Calculated properties

| Formula | System | Functional | Result |
|---|---|---|---|
| gas-phase abstraction Rh(EtCp)(CO)2 + H → Rh(cyclo[C(CH2CH2)CHCHCHCH])(CO)2 + H2 | - | ωB97X-D3(BJ) | Hirshfeld charge of Rh in the first product 0.21 e; length of the new H-H bond in the second product 0.76 Å; Mayer bond order between the two newly bonded H atoms of the second product 1.00 |
| gas-phase abstraction Rh(C2H4)2(acac) + NH2 → Rh(CH3C(O)CHC(CH2)O)(C2H4)2 + NH3 | acac: acetylacetonate | ωB97X-D3(BJ) | Hirshfeld charge of Rh in the first product 0.36 e; length of the newly formed N–H bond in the second product 1.01 Å; Mayer bond order of the second product's new nitrogen–hydrogen bond 1.00; Hirshfeld (stockholder) charge on the second product's N atom -0.33 e |